Simulation summary

PBEsol on HSE06 geometries predicts that F on O's site next to a vacancy of Zn in wurtzite ZnO (P63mc) (charge +1, spin 1, about Cs symmetry, nucleus: Zn with 4 O at 1.94 to 2.01 Å, 2.01 Å from the atom with the most spin, mean of 2 alike, the higher in isotropic coupling's size of 2 such) has a CQ(⁶⁷Zn) of 11.2 MHz and an atomic spin population (Voronoi partitioning) of 0.017 electrons. DFT-HSE06 predicts that Zn on Ga's site in InGaZnO4 (P2/m) (Ga and Zn ordered in rows, charge +1, spin 1, about Cs symmetry, nucleus: Zn with 4 O at 1.94 to 1.99 Å, 2.47 Å from the atom with the most spin, mean of 2 alike) (remark: the sign means little, as η is near 1) has a CQ(⁶⁷Zn) of 6.03 MHz and a ηQ of 0.95. r²SCAN on HSE06 geometries gives the germanium-zinc pair (Ge_Si–Zn_Si) in diamond cubic elemental silicon (Fd-3m, cubic) (charge 0, spin 1, about Cs symmetry, nucleus: Zn with 3 Si at 2.33 to 2.44 Å and 1 Ge at 2.50 Å, part of the defect, 2.5 Å from the atom with the most spin) (remark: the ground state is unsure) a CQ(⁶⁷Zn) of -29.5 MHz and an atomic spin population (Voronoi partitioning) of 0.207 electrons.